Computed values

Crystal	Symmetry	observed	Theory	Result
ScTi2Mo2Tc2	R-3m	-	r²SCAN	ρ 7.91 g cm⁻³; energy relative to the most stable decomposition products 78 meV per atom; cohesion energy 5.59 eV/atom; DOS at E_F 0.79 per eV per atom
Ca4Ge3Si(BO3)8	P-1	-	r²SCAN	ρ 3.69 g cm⁻³; energy relative to the most stable decomposition products 24 meV per atom; cohesion energy 6.23 eV/atom
Os3Ir	Pmmn	-	r²SCAN	ρ 22.55 g cm⁻³; energy relative to the most stable decomposition products -1 meV per atom; cohesion energy 7.88 eV/atom; DOS at E_F 0.66 per eV per atom
Tc2TlO8	P-1, triclinic	-	r2SCAN+rVV10	ρ 4.89 g cm⁻³; energy relative to the most stable decomposition products 20 meV per atom; cohesion energy 4.85 eV/atom
Al3Cs3Sb4	P21/c, monoclinic	-	r²SCAN	ρ 4.23 g cm⁻³; energy relative to the most stable decomposition products 23 meV per atom; cohesion energy 2.78 eV/atom
zinc-blende GaN	F-43m, cubic	density = 6.095 g/cm³ (zincblende); GaN (P63mc): cohesive energy = 204.7 kcal/mol (298 K)	r²SCAN	ρ 6.11 g cm⁻³; energy relative to the most stable decomposition products 7 meV per atom; cohesion energy 4.46 eV/atom
Sr3ZrTi2N6	Pmmn	-	r²SCAN	ρ 4.83 g cm⁻³; energy relative to the most stable decomposition products 12 meV per atom; cohesion energy 5.68 eV/atom
Hf5Hg4N4	P-3m1, trigonal	-	r²SCAN	ρ 13.84 g cm⁻³; cohesion energy 5.22 eV/atom; DOS at E_F 0.353 per eV per atom